Simulation summary

## RuCp2 adsorbed on dried amorphous SiO2, with strained, exposed Si and 1.4 free OH per nm², molecular adsorption, coverage 0.69 nm⁻²
r²SCAN+rVV10 results
remark: one small patch, and a learned potential made the glass; the surface is metastable, as it has a lower form
deformation energy of the surface: 0.04 eV
adsorbate preparation energy: 0.02 eV
interaction energy between the deformed adsorbate and the deformed surface: -0.87 eV
change in nonlocal dispersion energy on adsorption: -0.47 eV